With r²SCAN on r²SCAN+rVV10 geometries, we obtain for a C atom (in C2H5Cl3Ta; bonded to 3 H and C) of the adsorbed product of the step O-TaCl4* + BEt3 → O-TaEtCl3* + BEt2Cl (earlier: TaCl5 binds at O-H and loses Cl as HCl) on α-cristobalite SiO2(101) with 4.9 single silanols per nm² (coverage 0.61 per nm²) (remark: the product may have lower forms) a Bader charge of C (ground state) of 0.00 e, a Bader charge of C (with the core hole, counting its charge) of -1.08 e and an adsorbate's gain of Bader electrons with the core hole (which overstates the charge transfer) of 0.09.